{"formula": "orthorhombic Cs8Au2S3", "sg": "Cmmm, no. 65", "xc": "r²SCAN+rVV10", "Cs 5p orbital occupancy per atom": 6.0, "Cs 5p-band center vs. VBM (occupied states) [eV]": -8.73, "Au 5d orbital occupancy per atom": 10, "Au 5d-band center vs. VBM (occupied states) [eV]": -2.89, "S 3p orbital occupancy per atom": 5.4, "S 3p-band center vs. VBM (occupied states) [eV]": -0.46}